Relaxed structures from a DFT study of S on O's site next to Zr on Hf's site in HfO2 (P21/c); on the O site with 3 Hf at a mean 2.08 Å

They can include metastable forms, forms that only their symmetry keeps from distorting, and reference structures, such as a clean host or a free molecule. Many lattices were held, and may come from another functional. Learned potentials proposed many of the starting structures, and made any amorphous part.

A supercell with the defect (47 Hf, 95 O, 1 S and 1 Zr atoms, charge +1, net moment 1 μB), relaxed in HSE06:
144
Lattice="-4.2489 10.3633 -5.2169 4.2489 10.3633 5.2169 11.0918 -5.1816 -5.2374" pbc="T T T"
Hf 7.731 5.376 -8.962
O 6.157 6.506 -7.945
O 6.658 3.856 -7.739
O 6.649 9.029 -7.725
O 8.437 0.891 -7.053
O 8.474 6.037 -7.066
O 3.37 6.006 -7.028
O 8.478 11.237 -7.038
Hf 5.095 4.952 -6.753
Hf 5.086 10.145 -6.745
Hf 7.288 2.403 -6.316
Hf 2.237 7.492 -6.3
Hf 7.309 7.546 -6.328
O -1.019 8.418 -6.123
O 9.026 8.638 -6.053
O 9.019 -1.707 -6.039
O 3.914 3.434 -6.013
O 9.024 3.468 -6.048
O 3.938 8.608 -6.045
O 10.841 1.281 -5.351
O 10.854 6.435 -5.357
O 10.854 11.605 -5.358
O 10.757 -3.869 -5.325
O 5.736 1.266 -5.337
O 0.662 6.392 -5.317
O 5.744 6.43 -5.34
O 0.676 11.596 -5.33
O 5.729 11.619 -5.34
O 6.218 3.925 -5.117
O 1.186 9.079 -5.108
O 6.227 9.107 -5.113
O 8.05 1.738 -4.434
O 2.957 6.892 -4.411
O 8.05 6.896 -4.439
O 2.94 12.104 -4.408
O 8.034 12.077 -4.436
O -2.27 12.248 -4.319
Hf 9.771 2.824 -4.157
Hf -0.456 7.962 -4.152
Hf 9.76 7.985 -4.16
Hf 9.745 13.163 -4.155
Hf 9.725 -2.388 -4.118
Hf 4.65 2.796 -4.132
Hf 4.671 7.981 -4.144
Hf -0.446 13.191 -4.137
Hf 4.661 13.165 -4.14
Hf 6.901 0.226 -3.733
Hf 11.978 0.248 -3.686
Hf 1.761 5.399 -3.695
Hf 6.875 5.395 -3.708
Hf 11.994 5.4 -3.711
Hf 1.778 10.585 -3.683
Hf 6.871 10.573 -3.699
Hf 11.952 10.581 -3.729
Hf 6.865 15.749 -3.706
O -1.623 9.495 -3.451
O 8.605 -0.835 -3.433
O 3.479 4.317 -3.424
O 8.592 4.318 -3.426
O 3.497 9.501 -3.433
O 8.587 9.486 -3.417
O 3.49 14.685 -3.435
O 8.586 14.667 -3.422
O 5.304 1.294 -2.715
O 10.414 1.35 -2.729
O 0.182 6.538 -2.723
O 5.307 6.5 -2.727
O 10.426 6.521 -2.741
O 0.187 11.71 -2.738
O 5.307 11.691 -2.727
O 10.394 11.705 -2.738
O 5.301 16.853 -2.725
O 5.886 -1.41 -2.545
O 5.783 3.826 -2.512
O 0.615 3.928 -2.509
O 10.906 3.857 -2.52
O 0.68 9.041 -2.511
O 5.789 9.012 -2.501
O 10.897 9.035 -2.521
O 0.666 14.204 -2.517
O 5.79 14.192 -2.498
O 7.595 0.846 -1.806
O 2.485 6.038 -1.796
O 7.617 6.052 -1.813
O 12.738 6.064 -1.824
O 2.495 11.224 -1.807
O 7.6 11.222 -1.791
O 2.464 16.336 -1.792
Hf 4.483 -0.319 -1.503
Hf -0.965 5.034 -1.535
Hf 4.211 4.963 -1.545
Hf 9.34 4.972 -1.544
Hf 4.216 10.143 -1.549
Hf -0.897 10.152 -1.542
Hf 9.329 10.151 -1.537
Hf -0.895 15.331 -1.533
Hf 4.222 15.317 -1.535
Hf 6.466 2.383 -1.088
Hf 11.545 2.382 -1.097
Hf 6.443 7.543 -1.094
Hf 1.32 7.572 -1.092
Hf 11.552 7.567 -1.104
Hf 1.32 12.738 -1.089
Hf 6.435 12.739 -1.08
Hf 1.362 17.893 -1.092
Hf 1.151 2.605 -1.038
S 2.232 0.43 -0.929
O 3.022 3.411 -0.858
O 8.173 3.458 -0.82
O 13.255 3.475 -0.833
O 3.054 8.632 -0.814
O 8.142 8.655 -0.783
O 3.055 13.798 -0.82
O 4.873 6.436 -0.121
O 9.972 6.449 -0.126
O 4.87 11.604 -0.129
O 5.334 3.926 0.09
O 10.47 3.931 0.096
O 0.188 3.983 0.133
O 0.246 9.116 0.105
O 5.351 9.1 0.097
O 10.461 9.12 0.085
O 0.238 14.282 0.1
O 5.355 14.265 0.117
O 0.187 19.434 0.119
O 2.048 6.932 0.813
O 7.167 6.927 0.823
O 12.256 6.925 0.809
O 2.07 12.09 0.8
O 2.053 17.285 0.81
O 7.158 12.087 0.886
Hf 3.772 7.974 1.079
Hf 8.9 7.983 1.073
Hf 3.769 13.186 1.07
Hf 6.011 5.39 1.518
Zr 5.983 10.525 1.454
O 2.63 4.354 1.77
O 2.651 9.525 1.804
O 2.587 14.697 1.788
O 7.757 9.553 1.867
O 4.448 6.522 2.492
O 4.526 11.756 2.502
O 4.94 9.02 2.72
Hf 3.359 10.157 3.709
